## reduced-density amorphous InGaZnO₄ (ρ = 4.75 g cm⁻³), In atom (bonded to 6 O; 2.65 Å from the defect) at interstitial H (charge +1; as a hydroxyl; nearest metals Zn at 2.6 Å, In at 2.6 Å, In at 2.7 Å, Ga at 3.3 Å and Ga at 3.6 Å)
r2SCAN meta-GGA results
remark: not checked against measurements; a learned potential made the glass; includes a lasting rearrangement of the glass; without the cell's charged background, about 0.2 eV higher per unit of positive charge; with the core hole its sign may differ
In 1s BE shift (initial state only) vs. mean In BE of the defect-free film: 0.04 eV
In 1s binding energy shift in the initial-state approximation, relative to the same atom without the defect: 0.17 eV